First-principles data

ordered Cs₀.₅KRb₀.₅AuP (Pm, No. 6) / HSE06 / calculated smallest direct gap: 1.500 eV
In₂Se (P3̄m1, No. 164) / WC / density of states within about 0.2 eV of the Fermi energy: 0.305 states/eV per atom / average vF: 8.393 10⁵ m/s